Calculated properties

DFT-r2SCAN run on Pt₉CrSb₂ (No. 123), 121Sb Mössbauer effect finished: isomer shift against InSb (Sb) = 0.63 mm/s, quadrupole coupling (Sb) = -0.54 mm/s, field gradient Vzz (Sb) = 1.22 ×10²¹ V/m², field gradient's asymmetry (Sb) = 0.00
DFT-r2SCAN run on Ir₇Ru₄Ni (No. 2) finished: mean Bader charge (Ni) = 0.29 e, mean Bader charge (Ru) = 0.27 e, mean Bader charge (Ir) = -0.20 e
DFT-r2SCAN run on Mn3PdAl4 (Pmmm) finished: field gradient Vzz (Pd) = 9.43 ×10²¹ V/m², field gradient's asymmetry (Pd) = 0.28, quadrupole coupling size (Pd) = 151 MHz, highest NQR line (Pd) = 44.5 MHz
DFT-r2SCAN run on Ta3NbAu (P-1) finished: interband ε2 (3 eV) = 16, interband ε2 (5 eV) = 13
r2SCAN + SOC run on CaBa₂As₂ (No. 14) finished: valence spin splitting = 0.00 meV, valence spin splitting coefficient α = 0.00 eV Å, conduction spin splitting = 0.00 meV, conduction spin splitting coefficient α = 0.00 eV Å
r2SCAN+U run on Li3PuO4 (I4/mmm) finished: net moment = 0.0 μB per atom
r2SCAN+rVV10 run on TbFrTe₂ (No. 166) finished: hole mass (in the ab plane) = 0.39 m_e, hole mass (along c) = 3.5 m_e
DFT-r2SCAN run on Sn₂La₃Ca (No. 72) finished: plasma frequency = 1.57 eV, rms Fermi velocity = 2.86 ×10⁵ m/s, resistivity times mean free path = 61.2 ×10⁻¹⁶ Ω m², lowest plasma frequency = 1.04 eV, highest plasma frequency = 1.97 eV, resistivity times mean free path along best axis = 41.2 ×10⁻¹⁶ Ω m²
DFT-r2SCAN run on Mn4ZnC2P (P-6m2) finished: plasma frequency = 2.42 eV, rms Fermi velocity = 3.62 ×10⁵ m/s, resistivity times mean free path = 31.3 ×10⁻¹⁶ Ω m², lowest plasma frequency = 1.82 eV, highest plasma frequency = 2.67 eV, resistivity times mean free path along best axis = 25.8 ×10⁻¹⁶ Ω m²
r2SCAN+rVV10 run on Y₅SiSe₅ (No. 12) finished: resistivity times mean free path along worst axis = 48.0 ×10⁻¹⁶ Ω m²
DFT-r2SCAN run on Ru₂VTa₃ (No. 123) finished: mean Bader charge (Ta) = 0.72 e, mean Bader charge (V) = 0.36 e, mean Bader charge (Ru) = -1.26 e
DFT-r2SCAN run on stillwellite-type LaGeBO₅ (No. 144) finished: electrons per atom (filled shells, La 5d) = 1.0, band centre from the valence band top (filled shells, La 5d) = -2.69 eV, electrons per atom (filled shells, La 4f) = 0.2, band centre from the valence band top (filled shells, La 4f) = -1.79 eV, electrons per atom (filled shells, Ge 4s) = 0.6, band centre from the valence band top (filled shells, Ge 4s) = -7.12 eV